Simulation summary

With DFT-PBEsol, we obtain for Ruddlesden-Popper strontium orthotitanate(001) (18.8-Å-thick slab) an average distance from each atom to its closest neighbor of 2.115 angstrom, a distance between the top and bottom atomic planes of the slab of 16.48 angstrom and a shortest interatomic distance of 1.939 angstrom.
With DFT-PBEsol, we obtain for a neutral oxygen vacancy in cubic CaTaO₃ (Pm3̄m) (supercell of 40 atoms) a DOS within ~0.4 eV of E_F of 0.206 states/eV per atom.
Calculations on the (010) surface of Na6ZnSn2 (C2/m) (5.4 Å film) with DFT (r2SCAN) yield a work function φ of 2.25 eV.
With DFT-PBE, we obtain for trigonal GaAlAsSb(112̄0) (P3m1) (10.6-Å-thick slab) a conduction band minimum below the vacuum level of 3.93 eV.